According to RPBE on r²SCAN geometries, germanium impurity atoms dissolved in hexagonal TaN in P6̄2m (chemical potentials bounded by the elemental phases or spontaneous vacancy formation, competing compounds not considered) (remark: the same calculation in r2SCAN missed its lab check; may not be converged with the cell's size; this route is in doubt) has a Q (V_Ta mechanism, equilibrium, Ta-rich, from the most stable site) of 6.16 eV and a Q (V_Ta mechanism, equilibrium, N-rich, from the most stable site) of 4.20 eV.